Computed values

Within rSCAN, NaPSeTe in P3m1 (P = 4.5 GPa) is found to have a cell volume per atom of 28 Å^3/atom.